DFT results

HSE06 predicts that a pair made of Al on the Si site and N on the O site in low quartz (silicon dioxide) (charge +1, spin 1/2, about C1 symmetry, nucleus: O with 1 N at 1.34 Å and 1 Si at 1.73 Å, 1.34 Å from the atom with the most spin) has an isotropic part of the ¹⁷O hyperfine tensor of -32.1 MHz, an anisotropic part b of the ¹⁷O hyperfine interaction (A∥ = a_iso + 2b) of -48.7 MHz, an oxygen-17 quadrupole coupling constant (QCC) of -13.1 MHz, a quadrupolar asymmetry parameter ηQ of 0.44, a local spin population from Voronoi analysis of 0.265 electrons and a s-orbital spin population in the atom's PAW sphere of 0.005 electrons.
DD-PBE0 on HSE06 geometries gives Au on the Hf site in monoclinic hafnia (charge +2, spin 1/2, about C1 symmetry, nucleus: O with 4 Hf at 2.15 to 2.24 Å, 2.52 Å from the atom with the most spin) an isotropic part of the ¹⁷O hyperfine tensor of -5.86 MHz, an anisotropic part b of the ¹⁷O hyperfine interaction (A∥ = a_iso + 2b) of -5.13 MHz, an oxygen-17 quadrupole coupling constant (QCC) of -0.59 MHz and a local spin population from Voronoi analysis of 0.027 electrons.
HSE06 gives a pair made of C on the Al site and an Al vacancy in α-aluminum oxide (charge -1, spin 1/2, about C1 symmetry, nucleus: O with 3 Al at 1.77 to 1.86 Å, 3.14 Å from the atom with the most spin) an isotropic part of the ¹⁷O hyperfine tensor of -3.65 MHz, an anisotropic part b of the ¹⁷O hyperfine interaction (A∥ = a_iso + 2b) of -3.40 MHz, an oxygen-17 quadrupole coupling constant (QCC) of 2.59 MHz, a quadrupolar asymmetry parameter ηQ of 0.59, a local spin population from Voronoi analysis of 0.018 electrons and a s-orbital spin population in the atom's PAW sphere of 0.001 electrons.